GeSi3 [P-4m2], Cd on Si's site, an ordered alloy, on the 2g site with 2 Si + 2 Ge neighbours at a mean 2.38 Å, with the pure elements as reservoirs
functional: HSE06
remark: not checked against measurements
defect formation energy at mid-gap: 2.47 eV
stable charge state q at midgap E_F: -1 e
defect formation energy of the 0 charge state for E_F at the valence band edge: 2.55 eV
defect formation energy of the -1 charge state for E_F at the valence band edge: 2.94 eV
defect formation energy of the -2 charge state for E_F at the valence band edge: 3.67 eV

Rh_2 supported on Si(100)(2×1)-H, two H per dimer (one on each dimer atom), lowest form found, including any reaction with the surface
functional: r2SCAN+rVV10
remark: an atom lies within the surface; it reacts with the surface, and a lower structure may well be missing
shortest Rh-Rh distance in the cluster: 3.18 Å
shortest distance to a surface Si atom: 2.24 Å
cluster net charge from Bader analysis: -1.67 e
cluster-projected net spin moment, Hirshfeld scheme: 0.0 μB
metal–support adhesion energy of the whole cluster, with the free cluster held in its adsorbed shape (positive if bound): 9.05 eV

orthorhombic RhSi [Pnma, No. 62], V_Si–H complex, H next to 3 Rh, including the vacancy's formation, H taken from H2 gas, removed Si referred to the pure element
functional: r2SCAN+rVV10 on rescaled r2SCAN geometries
remark: not checked against measurements
E_sol (no ZPE): 2.66 eV
solution energy with zero-point vibrational energy (ZPVE) evaluated at the r2SCAN level: 2.68 eV

the reaction Al(acac)(CH3)2* → Al(acac)(CH3)* + CH3* on Al-terminated θ-CuAl2(001), acac: acetylacetonate
functional: rev-vdW-DF2
remark: this method missed its lab check
E_a from the adsorbed reactant: 0.46 eV
transition-state energy referenced to the vapor-phase reactant: -1.49 eV

hydroxylated m-ZrO2(-111) with 4.5 bridging OH/nm², reaction Ru(chd)(CO)3 → Ru(chd)(CO)2* + CO (Ru(chd)(CO)3 = tricarbonyl(1,3-cyclohexadiene)ruthenium), 1.33 nm² cell
functional: HSE06-D3(BJ)//r2SCAN+rVV10
remark: not checked against measurements
ΔE_r for forming the adsorbed products from the non-interacting reactants: -0.19 eV
ΔE, separated reactants → separated products: 0.13 eV
desorption energy E_des of the gas-phase product: 0.32 eV

SiO2 on GaN(1-100), model's 14 N atoms bonded to three Ga and one Si in the GaN in a stack
functional: PBEsol on HSE06 geometries
remark: atoms' shifts narrowly missed their lab check; one small model of the interface
mean initial-state N 1s binding energy shift relative to the average in the GaN interior: 0.03 eV
minimum initial-state N 1s core-level shift relative to the mean line inside the GaN: -0.47 eV
maximum initial-state N 1s binding energy shift relative to the average line inside the GaN: 0.66 eV

CHF3 adsorbed on amorphous Al2O3 with 7.2 F per nm², coverage 0.90 per nm², intact
functional: r2SCAN+rVV10
remark: not checked against measurements; one small patch, and a learned potential made the glass; the surface is metastable, as it has a lower form
binding energy to the surface (negative if bound): -0.76 eV

polar orthorhombic (Pca21) Hf0.5Zr0.5O2 with V on 12.5% of the cation sites and N on 6.25% of the anion sites, stress-free, one quasi-random Hf14Zr14V4O60N4 cell
functional: LDA
remark: not checked against measurements
calculated band gap (counting any defect levels): 1.97 eV